Simulation summary

compound & system & method & remark & result \\
\hline
amorphous In-Zn oxide (In:Zn = 1:1) & O atom (bonded to 1 In and 3 Zn; 3.66 Å from the defect) at an O vacancy (charge 0; the missing O was bonded to 1 In and 3 Zn; nearest metals Zn at 1.4 Å, Zn at 1.8 Å, Zn at 1.9 Å, In at 2.3 Å and Zn at 3.0 Å) & HSE06 on r2SCAN geometries & such values missed their lab check; a learned potential made the glass; the sign means little, as η is near 1 & nuclear quadrupole coupling constant C_Q of ¹⁷O 3.17 MHz \\
bare Ru(0001) & reaction MoO2Cl2 → MoOCl2* + O* at a full inhibitor layer of acetic acid (bound by AcOH → C2H3O2* + ½ H2; 7.6 per nm²), 1.57 nm² cell, gas at 10 Pa & transition-state theory on optB88-vdW//r2SCAN+rVV10 & not checked against measurements; the adsorbed precursor is ionized, so this holds only at about one per cell; the inhibitors move aside, over an unknown barrier; with estimated vibrations & common logarithm of the forward reaction rate coefficient (per second, from the adsorbed state) at 400 °C -8.2 \\
amorphous HfO2 with 6.7 OH per nm² & reaction O-H* + MoOF4 → O-MoF4(OH)*, 1.19 nm² cell & HSE06-D3(BJ)//r2SCAN+rVV10 & r2SCAN+rVV10 missed its lab check on barriers; a higher saddle may lie on the way; one patch of a glass that a learned potential made; other bonds change too; the saddle may be that of another motion & apparent barrier (transition state vs. separated reactants) -0.91 eV \\
amorphous Al2O3 surface at a coverage of 7.2 F atoms per nm² & surface Al atom (bonded to F and 2 O, and to Cl of the adsorbate; 1.0 Å below the adsorbate-free surface's top heavy atom) beside intact adsorbed TaCl5, surface coverage 0.90 nm⁻² & PBEsol ΔSCF on r2SCAN+rVV10 geometries & its lab check passed, but had no case like this; one small patch, and a learned potential made the glass; the surface is metastable, as it has a lower form; its calibration, in a metal, may not carry over; a bond of the surface opens & Al 2p3/2 XPS peak position on a binding-energy scale zeroed at the adsorbate-free surface's vacuum level and calibrated with one measured line 80.62 eV \\
solid Ir(hfac)(C2H4)2 & molecular crystal, space group Pnma, 4 formula units per primitive cell, hypothetical packing copied from the Rh analogue & rev-vdW-DF2 & - & dens. 2.649 g cm⁻³; shortest unit-cell edge 7.974 Å; second-largest lattice constant 8.470 Å; length of the longest crystallographic axis 16.905 Å \\
otherwise Cl-passivated Ge(001)-2×1 surface & reaction PH3(g) → PH2* + H* (dissociative adsorption) at the two atoms of one dimer (bare Ge and bare Ge), 2.56 nm² slab cell & RPBE//r2SCAN+rVV10 & r2SCAN+rVV10 missed its lab check on barriers & activation energy with respect to the adsorbed reactant 1.14 eV; apparent activation energy (TS relative to the separated reactants) 0.35 eV; E_a,rev 1.24 eV \\
amorphous SiO2 with one OH group to six Si (modelled as Si36O75H6) & reaction Si-O + NH3 → Si-NH2 + H-O of one molecule with one Si-O bond, at one 1.62 Å bond picked as typical, with the attacked Si bonded to 4 O, and the leaving O to 2 Si at an angle of 137° to the bond & rev-vdW-DF2 on r2SCAN+rVV10 geometries & not checked against measurements; the glass is a bond-switching model & ΔE(free molecule + empty glass → pre-reaction complex) -0.10 eV \\
gas-phase reaction Al(hfac)(CH3)2 → Al(CH3)2 + hfac & hfac: hexafluoroacetylacetonate & r2SCAN+rVV10//PBE0-D3(BJ) & not checked against measurements & Δ_rH(298 K) 574.9 kJ mol⁻¹ \\
a free-standing (0001) film of 10 cation layers cut from wurtzite (P63mc) GaN & 2×2 cell, with 3 × (F⁻ added on the positive face and H⁺ added on the negative face) per 35 Å² cell & r2SCAN+rVV10 & not checked against measurements & γ_surf (mean of both faces, relative to the crystal and free HF at 0 K) 0.26 J/m^2; ΔE vs. bulk WZ (P63mc) + free HF at 0 K 28.1 meV per cation; reaction energy relative to the bare film per pair of charges added to the surfaces, with uptake of HF (negative if favorable) -4.839 eV \\
gaseous SbClBr & name: bromochloroantimony & binary-encounter-Bethe (BEB) theory on Hartree-Fock orbitals with an ωB97M-V threshold & not checked against measurements & σ_ion (total, electron impact, 70 eV) 11.4 Å²; σ_ion (total, electron impact, 100 eV) 10.6 Å²; σ_ion (total, electron impact, 200 eV) 7.86 Å²; σ_ion (total, electron impact, 500 eV) 4.37 Å²; σ_ion (total, electron impact, 1000 eV) 2.58 Å² \\
zinc-blende SiGe & Si vacancy, ordered compound, not a random alloy, M_tot(q = 0) = 2 μB, M_tot(q = -1) = 3 μB, q = 0 in a local, not global, energy minimum & DD-r2SCAN & the spin is unsure & E(-1/0) - E_VBM 0.33 eV; E_CBM - E(-1/0) 0.77 eV \\
amorphous InGaZnO4 of low density (5.53 g/cm³) & - & r²SCAN & a learned potential made the glass & ⟨d(In–O)⟩ 2.172 Å; ⟨d(Ga–O)⟩ 1.875 Å; ⟨d(Zn–O)⟩ 2.007 Å; mean In coordination number 5.40; mean Ga coordination number 4.18; mean Zn coordination number 4.15 \\
amorphous SiO2 with 4.1 OH per nm² & reaction C2H3O2* + H* → AcOH at a full inhibitor layer of acetic acid (bound by AcOH + OH* → C2H3O2* + H2O; 3.4 per nm²), 1.45 nm² cell & transition-state theory on HSE06-D3(BJ)//r2SCAN+rVV10 & r2SCAN+rVV10 missed its lab check on layers' densities and losses; one patch of a glass that a learned potential made; the slab has a lower form & Arrhenius E_a,fwd at 250 °C 1.48 eV; log10 of the forward rate coefficient in s⁻¹ at 250 °C -1.2; log10 of the backward rate constant (s⁻¹) at 250 °C 6.4; E_a,des of the gaseous product at 250 °C (Arrhenius) 0.66 eV; log10(k_des/s⁻¹) of the gaseous product at 250 °C 10.7 \\
surface-fluorinated beta-Ga2O3(010) with a rearranged structure and terminal and bridging F, after adsorption of 2.9 × 10¹⁴ HF molecules/cm² & lateral cell area of 1.37 nm² & r2SCAN+rVV10 & a rebuilt layer, which a real surface needn't reach; from a provisional projection & mean ICOHP per F–Ga bond, added F with 1 Ga neighbours -7.12 eV; ICOBI bond index of the F–Ga bonds, averaged over added F with Ga coordination number 1 0.64 \\
gaseous Zn(acnac)2 & acnac: 4-methylamino-3-penten-2-onato & PBE0-D3(BJ) & - & d(Zn-N), centre to ligand 1.971 Å; d(Zn-O), centre to ligand 1.943 Å; partial charge on the central Zn from IAO population analysis 1.49 e; central-atom Zn charge from Bader charge analysis 1.29 e \\
Ti(N(CH3)2)4 adsorbed on Si-terminated TiSi(210) (axes b < c < a) & - & detailed balance with unit sticking on optB88-vdW//rev-vdW-DF2 & the same calculation in rev-vdW-DF2 missed its lab check on binding energies; some starts fell apart, so it may be short-lived & lg(k_des/s⁻¹) at T = 200 °C 1.1; lg(k_des/s⁻¹) at T = 300 °C 4.7; lg(k_des/s⁻¹) at T = 400 °C 7.2 \\